r2SCAN (VASP, four layers) gives O/Pt(111) at -3% strain a O adsorption energy at 1/4 ML of -0.863 eV, a O adsorption energy from 1/4 to 1/2 ML of -0.553 eV, a change in work function at 1/4 ML of 0.08 eV and a upright O vibration at 1/4 ML of 497 cm⁻¹. PET-MAD (a learned potential) gives O/Al(1 ML)/V(110) (ε = +2%) a O adsorption energy at 1/4 ML of -4.99 eV, a O adsorption energy from 1/4 to 1/2 ML of -5.13 eV, a O adsorption energy from 1/2 to 1 ML of -5.85 eV and a upright O vibration at 1/4 ML of 392 cm⁻¹. HSE06 (VASP) predicts that O/Ni(111) at +2% strain has a O adsorption energy at 1/4 ML of -2.14 eV, a O adsorption energy from 1/4 to 1/2 ML of -0.928 eV, a O adsorption energy from 1/2 to 1 ML of 0.737 eV and a change in work function at 1/4 ML of 1.33 eV.